Relaxed structures from a DFT study of the aqueous cleavage of the Si-O bond of SiH2(OSiH3)-OSiH3 (a cluster model of hydrogen silsesquioxane) by F⁻; 3 further explicit waters

They can include metastable forms and fragments. Learned potentials proposed many of the starting structures.

The reactants' complex (1 F, 14 H, 5 O and 3 Si atoms, charge -1, singlet), relaxed in B3LYP-D4 in a continuum of water:
23
pbc="F F F"
Si -1.415 1.63 1.322
O -0.63 2.158 -0.025
Si 0.353 1.775 -1.275
O -0.25 0.56 -2.191
Si -0.983 -0.914 -2.189
F 0.485 -0.51 0.433
O 2.583 -1.629 -0.67
O -0.93 -2.339 1.594
O 2.264 0.373 2.144
H -0.48 1.369 2.439
H -2.243 0.437 1.044
H -2.317 2.738 1.727
H 1.731 1.498 -0.832
H 0.354 2.967 -2.154
H -1.627 -1.057 -3.52
H -0.004 -2.013 -2.033
H -2.031 -0.998 -1.149
H 2.27 -2.177 -1.404
H 1.76 -1.221 -0.291
H -0.401 -1.624 1.141
H -1.84 -2.012 1.58
H 1.555 0.068 1.517
H 1.797 0.919 2.793

The products' complex (1 F, 14 H, 5 O and 3 Si atoms, charge -1, singlet), relaxed in B3LYP-D4 in a continuum of water:
23
pbc="F F F"
Si -1.738 -1.529 1.069
O -0.6 -0.354 1.005
Si 1.03 -0.268 1.776
O -1.013 1.691 -0.57
Si 0.022 2.975 -0.494
F 2.621 -0.163 2.524
O 1.73 -0.827 0.333
O 0.513 -2.008 -1.781
O -1.094 0.014 -2.842
H -2.698 -1.326 -0.045
H -2.494 -1.483 2.351
H -1.139 -2.884 0.949
H 0.865 1.199 1.953
H 0.631 -1.26 2.814
H 1.435 2.55 -0.664
H -0.101 3.705 0.793
H -0.356 3.879 -1.607
H 0.974 -1.588 -1.011
H 1.224 -2.269 -2.386
H -0.871 0.917 0.059
H -0.526 -0.715 -2.505
H 2.693 -0.916 0.382
H -1.107 0.658 -2.104

An intermediate (1 F, 14 H, 5 O and 3 Si atoms, charge -1, singlet), relaxed in B3LYP-D4 in a continuum of water:
23
pbc="F F F"
Si -0.297 -2.176 -0.184
O -0.193 -1.079 1.034
Si 0.726 0.31 1.265
O 1.406 0.227 -0.414
Si 2.883 -0.128 -1.011
F 0.033 0.47 2.9
O -2.677 0.946 2.385
O -2.817 0.869 -0.431
O -0.55 1.291 -1.97
H -1.192 -3.26 0.292
H 1.022 -2.774 -0.512
H -0.881 -1.603 -1.421
H 0.125 1.626 0.945
H 2.07 0.145 1.88
H 3.58 -1.145 -0.179
H 2.74 -0.662 -2.391
H 3.752 1.079 -1.072
H -1.746 0.771 2.63
H -2.686 0.913 1.402
H 0.211 0.927 -1.448
H -3.132 -0.007 -0.701
H -0.376 2.242 -2.032
H -2.001 1.017 -0.97
